Relaxed structures from a DFT study of interstitial W in InAl7N8 (Cm)

They can include metastable forms and reference structures, such as a clean host or a free molecule. Learned potentials proposed many of the starting structures, and made any amorphous part.

A periodic cell (Al28In4N32W), relaxed in r2SCAN with forces of up to 0.29 eV/Å left:
65
Lattice="-5.0701 6.3149 5.4776 5.0701 6.3149 -5.4776 -5.1002 6.3149 -5.4806" pbc="T T T"
Al -0.132 11.239 -8.081
N -0.691 9.471 -7.495
Al -2.617 9.471 -7.301
Al -2.568 12.688 -7.284
N -0.665 12.751 -7.221
N -2.968 6.311 -5.464
N 1.902 6.321 -5.457
N -3.162 9.472 -5.46
In 0.018 9.471 -5.503
N 2.116 9.471 -5.499
N -2.968 12.632 -5.464
In -5.063 12.687 -5.466
N -2.596 15.786 -5.548
In -5.063 18.886 -5.466
Al -0.021 6.317 -5.415
Al -5.127 9.471 -5.449
Al -0.021 12.626 -5.415
Al 2.541 7.897 -4.556
N -0.678 7.794 -4.494
Al -2.552 7.889 -4.546
N -5.755 7.986 -4.504
N -5.755 10.957 -4.504
Al -2.552 11.054 -4.546
N -0.678 11.149 -4.494
Al -2.431 14.192 -4.55
N -5.889 14.237 -4.368
N -5.889 17.336 -4.368
W -4.246 15.786 -3.837
Al -5.105 7.916 -2.769
N -3.215 7.891 -2.752
N 1.875 7.895 -2.752
Al -5.105 11.026 -2.769
N -3.215 11.052 -2.752
N -3.225 4.829 -2.671
Al -0.021 4.769 -2.654
Al -0.037 7.892 -2.747
Al -0.037 11.051 -2.747
N -3.225 14.114 -2.671
N 1.88 4.768 -2.645
Al -5.202 14.019 -2.603
N -5.725 9.471 -2.049
Al -2.507 3.157 -1.867
N -0.716 6.354 -1.932
Al -7.633 9.471 -1.887
Al -2.637 9.472 -1.94
N -0.729 9.471 -1.939
N -0.716 12.589 -1.932
N -0.594 3.157 -1.808
Al -2.599 6.347 -1.821
Al -7.638 12.57 -1.806
Al -2.599 12.596 -1.821
N -5.735 12.507 -1.744
Al -0.796 9.471 -0.082
N -3.168 6.307 0.021
In -5.216 9.471 -0.023
N -2.879 9.472 -0.009
Al -2.529 4.731 0.922
Al -7.501 11.065 0.928
Al -2.653 7.835 1.017
Al -2.653 11.108 1.017
N -5.624 7.745 1.078
N -5.624 11.198 1.078
N -3.195 4.733 2.725
Al -5.091 7.86 2.824
N -3.19 7.86 2.833

A periodic cell (Al28In4N32W, charge +5, atomic moments summing to 0.9 μB), relaxed in r2SCAN with forces of up to 0.30 eV/Å left:
65
Lattice="-5.0701 6.3149 5.4776 5.0701 6.3149 -5.4776 -5.1002 6.3149 -5.4806" pbc="T T T"
Al -0.255 11.207 -8.04
N -0.662 9.472 -7.488
Al -2.585 15.786 -7.386
Al -2.612 9.472 -7.279
Al -2.551 12.697 -7.275
N -0.633 12.74 -7.216
N -2.991 6.326 -5.471
N 1.952 6.335 -5.459
N -3.15 9.472 -5.459
In 0.019 9.472 -5.455
N 2.112 9.472 -5.455
In -5.083 12.619 -5.493
N -2.99 12.617 -5.471
Al 0.031 6.329 -5.421
Al -5.098 9.472 -5.414
N -2.961 15.786 -5.366
Al -2.543 7.91 -4.559
Al -2.543 11.033 -4.559
N -0.671 7.769 -4.5
Al 2.549 7.91 -4.508
N -5.756 7.988 -4.467
N -5.756 10.956 -4.467
N -0.671 11.174 -4.5
Al -2.301 13.97 -4.498
N -5.714 14.383 -4.421
N -5.715 17.191 -4.422
W -4.161 15.788 -3.995
N -3.258 4.641 -2.793
N -3.223 7.868 -2.763
Al -0.041 7.87 -2.755
N -3.224 11.075 -2.763
Al -0.042 11.073 -2.755
N -3.258 14.303 -2.793
Al 0.05 4.747 -2.662
N 1.97 4.774 -2.666
Al -5.116 7.925 -2.742
N 1.87 7.895 -2.7
Al -5.116 11.018 -2.741
Al -5.325 14.051 -2.562
N -0.736 6.303 -1.965
N -5.78 9.471 -1.955
Al -2.632 9.472 -2.029
N -0.712 9.471 -1.955
N -0.736 12.64 -1.965
N -0.538 3.157 -1.797
Al -2.605 6.359 -1.811
Al -7.622 12.56 -1.797
Al -2.606 12.584 -1.811
Al -2.407 3.157 -1.721
N -5.704 12.518 -1.738
Al -0.965 9.472 -0.177
N -3.117 6.294 0.019
In -5.042 9.472 -0.03
N -2.839 9.472 -0.021
In -10.154 12.639 -0.016
Al -5.038 6.299 0.057
Al -2.521 4.719 0.97
N -5.569 7.783 1.047
Al -2.637 7.824 1.008
Al -2.637 11.12 1.008
N -5.57 11.16 1.047
Al -7.371 11.287 0.98
N -3.2 4.733 2.778
Al -5.02 7.881 2.816
N -3.1 7.855 2.811
